r2SCAN+rVV10 gives an inhibitor layer of butanethiol (bound by BuSH + NH2* → C4H9S* + NH3) on aminated monoclinic HfO2(001), with 3.8 bridging NH2 and 3.8 bridging OH per nm² (1.06 nm² cell, 0.9 molecules per nm²) (remark: the slab has a lower form) a mean sulfur-hafnium bond length to the surface of 2.72 Å, a mean q_B of the largest adsorbed fragment of each molecule of -0.60 e and a change in surface dipole moment per simulation cell from the uninhibited surface (positive when its positive end faces outward) of -0.20 e Å.